First-principles data

RPBE//r2SCAN+rVV10 run on hydroxylated α-cristobalite SiO2(101) (single silanols, 4.9 OH/nm²), reaction O-GaMe2* + NH2 → O-GaMe(CH2)* + NH3 (hydrogen abstraction by a radical; following O-H* + GaMe3 → O-GaMe2* + CH4; the grafted Ga is bonded to one O and one OH of the surface), simulation box cross-sectional area: 1.63 nm2 (remark: not checked against measurements; no other adsorption site was searched) finished: adsorption energy before reaction (negative if bound) = -0.24 eV
HSE run on tetragonal PbTiO3 (P4mm), interstitial Cr (remark: a lower state may be missing; a less sure level; less sure for a partly filled d or f shell; a charge may not be stable; the host's gap is unsure; this method missed its lab check) finished: transition level above valence band (+2/+1) = 2.81 eV, transition level below conduction band (+2/+1) = 0.34 eV, transition level above valence band (+1/0) = 2.92 eV, transition level below conduction band (+1/0) = 0.23 eV
RPBE run on Ti_2 adsorbed on the (2×2) O(hcp)/Ru(0001) surface at 0.25 ML O coverage, lowest-energy motif found, surface reactions not excluded (remark: the same calculation in r2SCAN+rVV10 missed its lab check; it reacts with the surface, and a lower structure may well be missing) finished: binding energy per atom against isolated adatoms (positive if bound) = 0.89 eV, energy per atom relative to the bulk metal = -2.41 eV, binding energy per atom against free atoms (positive if bound) = 7.22 eV
r²SCAN run on amorphous oxide with a metal composition of In:Ga:Zn = 1:1:4, O atom (bonded to 1 In and 3 Zn; 2.77 Å from the defect) at an O vacancy holding one H (charge +1; as H on metal; the missing O was bonded to 1 Ga and 3 Zn; nearest metals Ga at 1.7 Å, Zn at 1.9 Å, Zn at 2.5 Å, Zn at 2.6 Å and Zn at 3.2 Å) (remark: such values missed their lab check; a learned potential made the glass; includes a lasting rearrangement of the glass) finished: quadrupole coupling C_Q of ¹⁷O = -2.62 MHz, field-gradient asymmetry η = 0.64
HSE06-D3(BJ) on r2SCAN+rVV10 geometries run on stack of two identically oriented MoS2 monolayers with an interlayer registry halfway between AbA BcB and AbA CaC, 4 GPa out-of-plane compression, bottom-to-top site notation, anions capitalized (remark: not checked against measurements; sensitive to the layer spacing, which this method didn't relax) finished: energy (enthalpy) relative to AbA BcB stacking = 48.77 meV per unit cell
HSE run on hexagonal BN, H–H complex (H_{i}–H_{i}), at the measured lattice, charge +1, spin 1/2, about Cs symmetry, nucleus: N with 3 B at 1.44 to 1.46 Å, 2.16 Å from the atom with the most spin, mean of 2 alike (remark: this charge is never the stable one) finished: principal ¹⁴N hyperfine value (smallest in size) = 2.98 MHz, principal ¹⁴N hyperfine value (middle in size) = 3.48 MHz, principal ¹⁴N hyperfine value (largest in size) = 27.6 MHz, core-polarization part of the isotropic ¹⁴N hyperfine coupling = -7.94 MHz
r2SCAN+rVV10 run on otherwise H-covered 4H-SiC(000-1) with bilayer steps, reaction SiH2(g) → SiH2* (addition to dangling bonds; the Si atom bridges the two sites) at two neighbouring atoms of a step's edge (bare Si and bare Si), 2.62 nm² cell (remark: not checked against measurements; a structure isn't fully relaxed; its electronic state is in doubt) finished: reaction energy (from the separated reactants to the product) = -4.25 eV
r2SCAN+rVV10 run on otherwise H-covered Si(110), band of the Si-H stretch of SiH bonded to three Si (one mode per cell) at the reacting site before the step SiH2Cl2(g) → SiHCl2* + H* (at two bonded surface atoms (bare Ge and bare Ge)), 1.3 nm² cell finished: mean length of the stretching bonds = 1.496 Å, Cartesian force constant between the bond's two atoms (along the bond) = 15.7 eV/Å²
r2SCAN+rVV10//rev-vdW-DF2 run on SiBr2I* decomposition to SiBrI* + Br* on the Si termination of C49-TiSi2(021) in the a < c < b cell setting (remark: not checked against measurements; the surface itself rearranges; a bond is so stretched that an adsorbate may be little more than its pieces) finished: reaction energy (each species adsorbed separately) = -0.62 eV
r2SCAN on HSE06 geometries run on bixbyite Y2O3, Y vacancy, -2 charge state, spin-1/2, at the Y site with 6 O neighbors at an average distance of 2.28 Å, near-C1 symmetry (remark: this charge is never the stable one) finished: net spin on all the O atoms = 1.03 electrons, net spin on all the Y atoms = -0.03 electrons
r²SCAN run on CoSi (No. 198), Si-site Cu (remark: not checked against measurements; its electronic state is unsure) finished: formation energy relative to that of Cu's most stable site (extreme Co-rich limit, where a native defect costs no energy) = 0.00 eV, formation energy relative to that of Cu's most stable site (extreme Si-rich limit, where a native defect costs no energy) = 2.04 eV, formation energy relative to that of Cu's most stable site (chemical potentials midway between their two extremes) = 0.36 eV
r²SCAN run on D024 TiPt3, r2SCAN-optimized geometry finished: mean Fermi velocity = 3.59 ×10⁵ m/s
transition-state theory on r2SCAN+rVV10 with rev-vdW-DF2's prefactor run on lone tantalum adatom on otherwise adsorbate-free β-Mo2N(001) (remark: this method missed its lab check on barriers; the adatom is metastable, as it's lower once it enters or rearranges the surface; the slab's magnetism may be an artefact) finished: rate per path of hopping in the easiest direction (25 °C) = 2.9e-05 s⁻¹, rate per path of hopping in the easiest direction (100 °C) = 0.073 s⁻¹, rate per path of hopping in the easiest direction (250 °C) = 550 s⁻¹, rate per path of hopping in the easiest direction (400 °C) = 77000 s⁻¹
ωB97M-V//r2SCAN+rVV10 run on B2H6 on the rutile SnO2(110) facet, hydroxylated with 4.7 terminal and 4.7 bridging OH per nm², 0.78 intact molecules per nm² (remark: not checked against measurements; depends on the slab's thickness) finished: adsorption energy (negative if bound) = -0.31 eV
PBE0-D3(BJ)//ωB97X-D3(BJ) run on Cl⁻ production by DEA to gas-phase YCl2I with YClI as the neutral fragment (remark: not checked against measurements) finished: thermochemical threshold energy at 0 K = 1.74 eV
r2SCAN+rVV10 run on single Ni atom on freestanding 1H-phase MoTe2 monolayer with two Te vacancies on opposite faces at nearest sites (remark: this method missed its lab check) finished: binding energy (at its deepest site, against the free atom, positive if bound) = 3.82 eV, energy relative to the free atom (at the transition state for passing through) = -3.21 eV, energy relative to bulk Ni (at its deepest site) = 1.02 eV, energy relative to bulk Ni (at the transition state for passing through) = 1.64 eV
r²SCAN run on MoSi2 (No. 139), C11b structure, uniaxial compression along [001], all other stress components relaxed (remark: past the first instability in r2SCAN) finished: transverse strain (perpendicular to the load and to [100], at 30% compressive strain) = 11.3 %
HSE06 ΔSCF on r2SCAN+rVV10 geometries run on amorphous Al2O3 with a surface OH density of 7.2 nm⁻², Si atom (bonded to 2 F, and to O of the surface) of intact adsorbed SiF2, coverage = 0.90/nm2 (remark: its lab check passed, but had no case like this; one small patch, and a learned potential made the glass; the surface is metastable, as it has a lower form; a bond of the surface opens) finished: core-level Si 2p3/2 binding energy (from the vacuum level of the adsorbate-free surface, calibrated to one measured line) = 107.27 eV
GGA-PBEsol run on Fe (No. 229), sheared along [100] on (001), cell otherwise free to relax finished: volume change (at 1.4% shear strain) = 0.0 %, volume change (at 3.5% shear strain) = 0.2 %, volume change (at 7% shear strain) = 0.6 %, volume change (at 10.5% shear strain) = 1.2 %, volume change (at 14% shear strain) = 2.0 %, volume change (at 17.5% shear strain) = 2.9 %
LC-ωPBE-D3(BJ)/SMD//B3LYP-D4 with no outer waters run on aqueous conversion of [Zn(C3H4N2)(OH)(H2O)3]⁺ (trigonal bipyramidal, singlet, ligand bound by 1 ring N, protonated at ring N) to [Zn(C3H4N2)(OH)(H2O)2]⁺ (tetrahedral, singlet, ligand bound by 1 ring N, protonated at ring N), balanced by liquid water; ligand, in any protonation state: imidazole (remark: not checked against measurements) finished: standard Gibbs energy change at 25 °C = -9.7 kJ/mol
transition-state theory with Eckart tunneling on CCSD(T)//ωB97X-D3(BJ) run on the gas-phase oxidative addition Ni(CO)3 + Si2H6 → Ni(SiH3)2(CO)3 (remark: the same calculation in ωB97M-V missed its lab check on rates; may be far slower at low pressure; its basis overbinds saddles with such heavy atoms, so the barrier is probably too low) finished: log10 of the rate constant in cm³ molecule⁻¹ s⁻¹ (100 °C, high-pressure limit) = -14.5, log10 of the rate constant in cm³ molecule⁻¹ s⁻¹ (200 °C, high-pressure limit) = -14.4, log10 of the rate constant in cm³ molecule⁻¹ s⁻¹ (300 °C, high-pressure limit) = -14.3, log10 of the rate constant in cm³ molecule⁻¹ s⁻¹ (400 °C, high-pressure limit) = -14.1
transition-state theory on RPBE//r2SCAN+rVV10 run on otherwise clean Si(001)-2×1, reaction BH2* → BH* + H* (decomposition of an adsorbed fragment; the group's H moves to a surface Si atom that is three or more bonds from its site, and its B atom bonds to a surface Si atom that is two bonds from its site) at the two atoms of one dimer (Si-BH2 and Ge-H), 2.36 nm² cell (remark: r2SCAN+rVV10 missed its lab check on barriers; the starting surface may have a lower form) finished: log10 of the rate constant of crossing the barrier in s⁻¹ (400 °C) = 4.4, log10 of the rate constant of crossing the barrier in s⁻¹ (600 °C) = 6.2, log10 of the rate constant of crossing the barrier in s⁻¹ (800 °C) = 7.3, log10 of the rate constant of crossing the barrier in s⁻¹ (1000 °C) = 8.1
r²SCAN run on amorphous Ga-Zn mixed oxide with a molar Ga-to-Zn ratio of 5:1, Ga atom (neighbours O at 1.82, 1.84, 1.84 and 1.90 Å; H at 2.16 Å; nearest metal Ga at 2.93 Å; 2.16 Å from the defect) at interstitial H (charge 0; as H on metal; nearest metals Zn at 1.9 Å, Ga at 2.2 Å, Ga at 2.8 Å, Ga at 2.9 Å and Ga at 3.0 Å) (remark: a learned potential made the glass; this method's Ga and In couplings were 30 to 70% too small in two measured radicals; the isotropic part lacks core polarization; this form is never the stable one in HSE06) finished: isotropic ⁶⁹Ga hyperfine coupling = -96.0 MHz, principal ⁶⁹Ga hyperfine value (smallest in size) = -85.0 MHz, principal ⁶⁹Ga hyperfine value (middle in size) = -101 MHz, principal ⁶⁹Ga hyperfine value (largest in size) = -103 MHz
r2SCAN + T-matrix and Boltzmann transport run on zincblende GaAs (No. 216), As-site H, neutral, off-site H, vacancy–interstitial-like, defect concentration 1×10²⁰ cm⁻³ (remark: this method missed its lab check; rough, as an atom is too loosely held to be harmonic) finished: mean phonon-defect scattering rate from the force-constant change alone (0.5 THz) = 1.1 ns⁻¹, mean phonon-defect scattering rate from the force-constant change alone (1 THz) = 55 ns⁻¹, mean phonon-defect scattering rate from the force-constant change alone (1.5 THz) = 47 ns⁻¹, mean phonon-defect scattering rate from the force-constant change alone (2 THz) = 84 ns⁻¹, mean phonon-defect scattering rate from the force-constant change alone (3 THz) = 78 ns⁻¹, mean phonon-defect scattering rate from the force-constant change alone (4 THz) = 160 ns⁻¹
ωB97M-V without VV10//ωB97X-D3(BJ) run on gaseous MoH2Cl, name: chlorodihydridomolybdenum finished: dipole moment = 2.74 D
ωB97X-D3(BJ) run on gaseous HfH(iPr)3⁻, doublet, anion of: hydridotriisopropylhafnium (remark: the ion is at best metastable) finished: zero-point energy = 7.567 eV
r²SCAN run on amorphous oxide with a metal composition of In:Ga:Zn = 4:2:3, O atom (bonded to 1 Ga and 2 Zn; 3.77 Å from the defect) at interstitial H (charge +1; as a hydroxyl; nearest metals In at 2.6 Å, In at 2.7 Å, Zn at 2.9 Å, In at 3.2 Å and In at 3.3 Å) (remark: such values missed their lab check; a learned potential made the glass) finished: quadrupole coupling C_Q of ¹⁷O = 4.39 MHz, field-gradient asymmetry η = 0.38
transition-state theory on ωB97M-V//r2SCAN+rVV10 run on amorphous Si3N4 film surface with NH2 and NH site densities of 4.3 and 4.3 nm⁻², respectively, reaction N-H* + Si2Cl6 → N-Si(SiCl3)Cl2* + HCl, A = 1.16 nm², P = 10 Pa (remark: r2SCAN+rVV10 missed its lab check on sticking probabilities; includes a surface proton's move; its edge-sharing tetrahedra may be unusually reactive; one patch of a glass that a learned potential made; the slab has a lower form) finished: Arrhenius activation energy of the reaction from the adsorbed state (250 °C) = 0.72 eV, log10 of the rate constant of the reaction from the adsorbed state in s⁻¹ (250 °C) = 5.5
r2SCAN+rVV10 run on Y/W co-substituted rutile TiO2 (2 Y and 1 W per 8 f.u., each replacing one Ti), minimum-energy arrangement among those tried, cell and ions relaxed to zero stress, Imm2 (remark: not checked against measurements) finished: largest displacement of O from its ideal site = 0.30 Å
r²SCAN run on amorphous oxide with a metal composition of In:Ga:Zn = 2:1:1, Zn atom (neighbours O at 1.87, 1.88 and 1.99 Å; nearest metal Ga at 2.98 Å; 1.96 Å from the defect) at an O vacancy (charge +1; the missing O was bonded to 1 Ga and 2 Zn; nearest metals Ga at 1.8 Å, Zn at 2.0 Å, Zn at 2.8 Å, Zn at 3.0 Å and Zn at 3.3 Å) (remark: a learned potential made the glass; this form is never the stable one in HSE06) finished: net s spin on the atom (in its PAW sphere) = 0.005 electrons, net p spin on the atom (in its PAW sphere) = 0.023 electrons, net d spin on the atom (in its PAW sphere) = 0.023 electrons
scalar-relativistic ωB97M-V run on isolated neutral K–Pb atom pair, lowest-energy state found, with respect to the isolated atoms (remark: not checked against measurements) finished: interaction energy (0.3 Å apart) = 8956.6 eV, interaction energy (0.35 Å apart) = 6041.2 eV, interaction energy (0.4 Å apart) = 4185.2 eV, interaction energy (0.45 Å apart) = 2974.8 eV, interaction energy (0.5 Å apart) = 2176.0 eV, interaction energy (0.6 Å apart) = 1244.7 eV
HSE06 + Boltzmann transport with a constant mean free path run on ZrNiP2 (No. 129), r2SCAN-optimized geometry (remark: the same calculation in r2SCAN missed its lab check; a component's sign depends on the scattering that is assumed; so anisotropic that a polycrystal's value can lie far from the mean) finished: ordinary weak-field Hall coefficient at 295 K (negative if electron-like) (field along a) = -0.939 ×10⁻¹⁰ m³/C, ordinary weak-field Hall coefficient at 295 K (negative if electron-like) (field along c) = -3.76 ×10⁻¹⁰ m³/C, ordinary weak-field Hall coefficient at 295 K (negative if electron-like) (averaged over directions) = -1.88 ×10⁻¹⁰ m³/C